Cd$_4$S$_3$Te (R3m, rhombohedral), Cl substitutional on S (Cl$_{\mathrm{S}}$) (site 2 of 3), 1-in-12 replacement; HSE06 hybrid DFT; energy of substitution: 0.6 eV
tetragonal AgInS$_2$, Rh substitutional on In (Rh$_{\mathrm{In}}$), 1-in-8 replacement; DFT-LDA (remark: doubtful: it includes the strain energy of another functional's geometry); energy of substitution: 2.2 eV
TaNb2VN4 (Pmm2), Pb substituting for Ta, 1 in 4; rSCAN (remark: doubtful: it includes the strain energy of another functional's geometry); energy of substitution: 8.0 eV
HfGeO$_4$ (P4/nbm, tetragonal), Ti substitutional on Hf (Ti$_{\mathrm{Hf}}$), 1-in-8 replacement; PET-OMat-S (machine-learned potential); energy of substitution: 2.6 eV